DFT results

We ran PBEsol on cobalt distannide (space group Fm-3m, cubic) (-1% (001) biaxial strain) and found that its wavenumber of the lowest-lying optical phonon at the Brillouin zone centre (negative if imaginary) is 142.3 cm-1.
We ran optPBE-vdW on ordered Ta0.5Nb0.5W0.5Mo0.5 (space group I4/mmm, tetragonal) and found that its volume per atom is 17 Å³/atom.